Calculated properties

Within rev-vdW-DF2//r²SCAN+rVV10, the reaction SiH2(NEt2)2 → C8H21N2Si* + H* (by C-H scission; SiH2(NEt2)2 = bis(diethylamino)silane) at a full inhibitor layer of butanethiol (bound by BuSH → C4H9S* + ½ H2; 5.7 per nm²), less one molecule per cell, on clean ruthenium (0001) surface (1.57 nm² supercell) (remark: not checked against measurements) is found to have an adsorbed-product state energy with respect to the isolated reactants of 0.34 eV.
The reaction [C7H15F3NSi]* + MoCl5 → Cl* + [C7H15F3NSi]MoCl4* at a full inhibitor layer of (dimethylamino)dimethyl(3,3,3-trifluoropropyl)silane (bound by SiMe2(C2H4CF3)(NMe2) → SiC7H15NF3* + ½ H2; 2.0 per nm²) on clean molybdenum (110) surface (1.54 nm² supercell) was studied in optB88-vdW//r²SCAN+rVV10 (remark: not checked against measurements), where its adsorbed-product state energy with respect to the isolated reactants equals -4.07 eV.
Within ωB97M-V//r²SCAN+rVV10, the reaction [C2H3O2]* + HfCl4 → Cl* + [C2H3O2]HfCl3* at a full inhibitor layer of acetic acid (bound by AcOH + OH* → C2H3O2* + H2O; 4.5 per nm²), less one molecule per cell, on hydroxylated monoclinic ZrO₂(-111) with 4.5 bridging OH nm⁻² (1.33 nm² supercell) (remark: not checked against measurements; in the adsorbed product the ligand only bridges to the surface) is found to have an adsorbed-product state energy with respect to the isolated reactants of -2.88 eV.
Within ωB97M-V//r²SCAN+rVV10, the reaction Si-H* + Hf(MeCp)2Me(OMe) → Si-Hf(MeCp)2Me* + MeOH (Hf(MeCp)2Me(OMe) = methoxo(methyl)bis(methylcyclopentadienyl)hafnium) on Si(110) surface with each topmost Si atom capped by one hydrogen atom (1.25 nm² supercell) (remark: not checked against measurements) is found to have an adsorbed-product state energy with respect to the isolated reactants of 1.18 eV, a reaction energy including product desorption, relative to the separated reactants of 1.59 eV, an overall reaction energy, separated reactants to separated products (annealed surface) of 1.16 eV and a desorption energy of the gaseous by-product of 0.42 eV.
Within ωB97M-V//r²SCAN+rVV10, the reaction Ru(dmbd)(CO)3 → RuC9H10O3* (in which the surface's O-H bond parts; Ru(dmbd)(CO)3 = tricarbonyl(2,3-dimethylbutadiene)ruthenium) on OH-terminated monoclinic HfO₂(-111) (2.3 terminal and 2.3 bridging OH nm⁻²) (1.31 nm² supercell) (remark: not checked against measurements) is found to have an adsorbed-product state energy with respect to the isolated reactants of -0.94 eV.
The reaction O-H* + Ru(PhEt)(Et-chd) → O-Ru(PhEt)(Et-chd·H)* (Ru(PhEt)(Et-chd) = (1-ethyl-1,4-cyclohexadiene)(ethylbenzene)ruthenium) on OH-terminated α-cristobalite SiO₂(101) (single silanols, 4.9 OH/nm²) (1.63 nm² supercell) was studied in ωB97M-V//r²SCAN+rVV10 (remark: not checked against measurements), where its adsorbed-product state energy with respect to the isolated reactants equals -0.63 eV.
The reaction Mo(MeCp)(CO)2(NO) → Mo(MeCp)(CO)(NO)* + CO (Mo(MeCp)(CO)2(NO) = dicarbonyl(methylcyclopentadienyl)(nitrosyl)molybdenum) on amorphous WO₃ surface bearing 4.1 OH groups per square nanometer, a model of the native oxide on W metal (1.46 nm² supercell) was studied in optB88-vdW//r²SCAN+rVV10 (remark: not checked against measurements; one patch of a glass that a learned potential made), where its adsorbed-product state energy with respect to the isolated reactants equals -0.10 eV, its reaction energy including product desorption, relative to the separated reactants equals 0.11 eV and its desorption energy of the gaseous by-product equals 0.21 eV.
Within rev-vdW-DF2//r²SCAN+rVV10, the reaction Si-H* + Ru(dmbd)(CO)3 → Si-Ru(CO)3(dmbd·H)* (Ru(dmbd)(CO)3 = tricarbonyl(2,3-dimethylbutadiene)ruthenium) on hydrogen-terminated 4H-SiC(0001) surface with one H bonded to each topmost Si (0.98 nm² supercell) (remark: not checked against measurements; on the hexagonally stacked one of this polytype's two terraces) is found to have an adsorbed-product state energy with respect to the isolated reactants of 1.30 eV.
The reaction Ru(tmm)(CO)3 → Ru(tmm)(CO)2* + CO (Ru(tmm)(CO)3 = tricarbonyl(trimethylenemethane)ruthenium) at a full inhibitor layer of phenol (bound by phenol → C6H5O* + H*; 1.7 per nm²), less one molecule per cell, on NH₂/NH-terminated amorphous Si₃N₄ (4.3 NH₂/nm², 4.3 NH/nm²) (1.16 nm² supercell) was studied in rev-vdW-DF2//r²SCAN+rVV10 (remark: not checked against measurements; its edge-sharing tetrahedra may be unusually reactive; one patch of a glass that a learned potential made; the slab has a lower form), where its adsorbed-product state energy with respect to the isolated reactants equals 0.34 eV and its reaction energy including product desorption, relative to the separated reactants equals 0.54 eV.
The reaction Ru(EtCp)(NC4H4) → Ru(EtCp)* + NC4H4* (Ru(EtCp)(NC4H4) = (ethylcyclopentadienyl)(pyrrolyl)ruthenium) on bare TiN(100) (1.16 nm² cell) was studied in RPBE//r²SCAN+rVV10 (remark: not checked against measurements), where its ΔE_rxn (separated reactants → adsorbed products, surface annealed) equals -0.19 eV.
The reaction Mo(PhEt)2 → C16H19Mo* + H* (by C-H scission; Mo(PhEt)2 = bis(ethylbenzene)molybdenum) on wurtzite CoO(0001) with 5.7 bridging OH per nm² (a model of cobalt's native oxide) (1.40 nm² cell) was studied in HSE06-D3(BJ)//r²SCAN+rVV10 (remark: not checked against measurements), where its adsorbed-product state energy with respect to the isolated reactants equals 1.17 eV.
The reaction Hf(NO3)4 → HfN4O12* (with its ring open) at a full inhibitor layer of butanethiol (bound by BuSH → C4H9S* + ½ H2; 6.1 per nm²) on bare W(110) (1.48 nm² cell) was studied in optB88-vdW//r²SCAN+rVV10 (remark: not checked against measurements; other bonds change too; the inhibitors move aside, over an unknown barrier), where its adsorbed-product state energy with respect to the isolated reactants equals -5.46 eV.
Within rev-vdW-DF2//r²SCAN+rVV10, the reaction O-H* + Ru(tmm)(CO)3 → O-Ru(CO)3(tmm·H)* (Ru(tmm)(CO)3 = tricarbonyl(trimethylenemethane)ruthenium) at a full inhibitor layer of acetylacetone (enol) (bound by Hacac + OH* → C5H7O2* + H2O; 2.5 per nm²), less one molecule per cell, on disordered RuO₂ on Ru(0001) with an OH density of 3.8 nm⁻² (ruthenium native-oxide model) (1.57 nm² supercell) (remark: not checked against measurements; its electronic state is in doubt; one patch of a glass that a learned potential made) is found to have an adsorbed-product state energy with respect to the isolated reactants of -0.42 eV.
Within optB88-vdW//r²SCAN+rVV10, the reaction C3H9OSi* + H* → C3H10OSi at a full inhibitor layer of (dimethylamino)trimethylsilane (bound by SiMe3(NMe2) + H* → SiC3H9* + C2H7N; 2.3 per nm²) on hydroxylated rutile SnO₂(110) carrying 4.7 terminal OH per nm² and 4.7 bridging OH per nm² (1.29 nm² supercell) (remark: r2SCAN+rVV10 missed its lab check on layers' densities and losses; sensitive to the slab's thickness) is found to have a reaction energy before product desorption of 0.29 eV, an energy change of reaction, with the gaseous product released from the surface of 2.47 eV and a desorption energy of the gaseous by-product of 2.17 eV.
The reaction C4H9S* → C4H9* + S* at a full inhibitor layer of butanethiol (bound by BuSH → C4H9S* + ½ H2; 5.9 per nm²) on clean copper (100) surface (1.01 nm² supercell) was studied in r²SCAN+rVV10 (remark: this method missed its lab check on layers' densities and losses; the products may lie far above their lowest places), where its reaction energy before product desorption equals 0.30 eV.
The reaction HfCl4 → HfCl3* + Cl* at a full inhibitor layer of trimethoxy(propyl)silane (bound by Si(nPr)(OMe)3 → SiC6H15O3* + ½ H2; 1.4 per nm²), less one molecule per cell, on bare Co(0001) (1.47 nm² cell) was studied in optB88-vdW//r²SCAN+rVV10 (remark: not checked against measurements), where its adsorbed-product state energy with respect to the isolated reactants equals -2.07 eV.
Within r²SCAN+rVV10, the reaction MoO2Cl2 → MoOCl2* + O* at a full inhibitor layer of butanethiol (bound by BuSH → C4H9S* + ½ H2; 7.0 per nm²), less one molecule per cell, on clean rhodium (111) surface (0.99 nm² supercell) (remark: not checked against measurements; r2SCAN+rVV10's magnetism here may be an artefact; the reference layer relaxed to a lower form) is found to have an adsorbed-product state energy with respect to the isolated reactants of 0.54 eV.
The reaction N-H* + MoCl5 → N-MoCl4* + HCl on θ-TaN(0001), with a full layer of NH in the places of the next N (0.89 nm² supercell) was studied in r²SCAN+rVV10 (remark: not checked against measurements), where its reaction energy including product desorption, relative to the separated reactants equals -2.16 eV.
The reaction O-H* + SiMe3(NMe2) → O-SiMe3* + HNMe2 (SiMe3(NMe2) = (dimethylamino)trimethylsilane) on a-Al₂O₃ (7.2 OH/nm²) (1.11 nm² supercell) was studied in ωB97M-V//r²SCAN+rVV10 (remark: not checked against measurements; one patch of a glass that a learned potential made; the slab has a lower form), where its adsorbed-product state energy with respect to the isolated reactants equals -1.88 eV and its desorption energy of the gaseous by-product equals 0.81 eV.
Within optB88-vdW//r²SCAN+rVV10, the reaction Ge-H* + Si3H8 → Ge-SiH2(SiH3)* + SiH4 on Si₀.₅Ge₀.₅(100)-(2×1) slab with one H adsorbed on each atom of the surface dimers (1.22 nm² supercell) (remark: not checked against measurements; one random arrangement of the alloy) is found to have an adsorbed-product state energy with respect to the isolated reactants of -0.86 eV, a reaction energy including product desorption, relative to the separated reactants of -0.64 eV and a desorption energy of the gaseous by-product of 0.22 eV.
Within r²SCAN+rVV10, the reaction [C5H5N]* + Ru(tmm)(CO)3 → [C5H5N]Ru(tmm)(CO)2* + CO (Ru(tmm)(CO)3 = tricarbonyl(trimethylenemethane)ruthenium) at a full inhibitor layer of pyridine (bound by pyridine → C5H4N* + H*; 2.0 per nm²), less one molecule per cell, on amorphous MoO3 with 4.1 OH per nm² (a model of molybdenum's native oxide) (1.46 nm² cell) (remark: not checked against measurements; one patch of a glass that a learned potential made) is found to have an adsorbed-product state energy with respect to the isolated reactants of 1.26 eV.
The reaction Ru(EtCp)(dmpd) → C14H19Ru* + H* (by C-H scission; Ru(EtCp)(dmpd) = (2,4-dimethylpentadienyl)(ethylcyclopentadienyl)ruthenium) on bare (001) face of TiSi₂ in the C54 structure (Strukturbericht notation) (1.57 nm² supercell) was studied in rev-vdW-DF2//r²SCAN+rVV10 (remark: not checked against measurements; other bonds change too; the slab has a lower form), where its ΔE_rxn (separated reactants → adsorbed products, surface annealed) equals -3.43 eV.
Within r²SCAN+rVV10, the reaction Ru(tmm)(CO)3 → Ru(tmm)(CO)2* + CO* (Ru(tmm)(CO)3 = tricarbonyl(trimethylenemethane)ruthenium) at a full inhibitor layer of pyridine (bound by pyridine → C5H4N* + ½ H2; 4.2 per nm²) on bare Pt(111) (1.67 nm² cell) (remark: not checked against measurements) is found to have an adsorbed-product state energy with respect to the isolated reactants of -0.57 eV.